With HSE12s, we obtain for an imiterite Ag2HgS2(010) slab (7.9 Å film) a calculated min. direct gap of 1.722 eV. With PET-OMAD-S (machine-learned potential), we obtain for a N atom occupying a Se lattice site (N_Se) (next to 1 Ag, 2 Sc and 1 Zr) in ScAgZrSe4 (Imma) (1 in 32) a substitution energy of 0.84 eV.